| Crystal | Symmetry | Method | Remark | Top optical phonon [cm⁻¹] |
|---|---|---|---|---|
| Hf4RhZn | P4/mmm | DFT (r2SCAN) | without LO-TO splitting | 175 |
| BeSe4Zn3 | P-4m2 | r2SCAN+D3(BJ) | without LO-TO splitting | 515 |
| NaAlO2 | P41212 | DFT (r2SCAN) | without LO-TO splitting | 880 |
| AuClIK | R3m | SevenNet-0 (machine-learned potential) | without LO-TO splitting | 301 |